First-principles data

[r2SCAN+rVV10] LaSb6Sc5 in No. 12: C11 = 116 GPa, C12 = 37.3 GPa, C13 = 50.5 GPa, C22 = 118 GPa, C23 = 51.2 GPa, C33 = 104 GPa
[HSE06] C33H33Fe3MoO3P3 in R3: computed band gap E_g = 4.42 eV
[r2SCAN+rVV10] Cl6NaPbSc in No. 163: computed minimum direct band gap = 4.01 eV, computed band-gap energy (incl. SOC) = 3.90 eV
[r2SCAN] Ga3Rh4Sr2Zn in No. 115: L* = 81, CIELAB a* (+ red, − green) = 0.00, yellowness (b*) = 4, C* value in CIELAB color space = 4
[r2SCAN] AlAs3Ni4 in No. 187: density of states at the Fermi level = 0.60 per eV per atom
[r2SCAN+rVV10 shifted to the HSE06 gap] C13H21NO2 in P-1: static refractive index n(0) = 1.65, electronic contribution to the dielectric constant = 2.72, n at 589 nm = 1.67, optical birefringence (λ → ∞) = 0.162, refractive-index anisotropy at 589 nm = 0.179, Abbe no. = 39
[r2SCAN+U+rVV10] Cl6Cs2TiTl in No. 2: saturation magnetization = 0.037 T
[r2SCAN] LaPdY2 in No. 62: log-log slope of magnetic moment versus volume = 1.36, bulk modulus −V(∂P/∂V) = 47.1 GPa